{"formula": "Zr6InSb2", "sg": "#189", "xc": "r²SCAN", "orbital-resolved DOS at E_F for Zr 4d (eV⁻¹ per Zr atom)": 0.43, "orbital-resolved DOS at E_F for In 5s (eV⁻¹ per In atom)": 0.009, "orbital-resolved DOS at E_F for In 5p (eV⁻¹ per In atom)": 0.051, "orbital-resolved DOS at E_F for Sb 5s (eV⁻¹ per Sb atom)": 0.002, "orbital-resolved DOS at E_F for Sb 5p (eV⁻¹ per Sb atom)": 0.056}
{"formula": "Ti2Pd4Zn3", "sg": "#12", "xc": "r²SCAN", "orbital-resolved DOS at E_F for Ti 3d (eV⁻¹ per Ti atom)": 1.19, "orbital-resolved DOS at E_F for Pd 4d (eV⁻¹ per Pd atom)": 0.16, "orbital-resolved DOS at E_F for Zn 3d (eV⁻¹ per Zn atom)": 0.009}